## AlN (aluminium nitride), S(N)-S(N) associate, charge -1, spin 1/2, about Cs symmetry, nucleus: Al with 4 N at 1.88 to 1.91 Å, 3.27 Å from the atom with the most spin
HSE06 hybrid DFT results
remark: the isotropic part lacks core polarization
principal ²⁷Al hyperfine coupling of smallest magnitude: 34.9 MHz
aluminum-27 A-tensor principal value ranked second by magnitude: 35.0 MHz
largest-magnitude principal value of the ²⁷Al hyperfine tensor: 39.3 MHz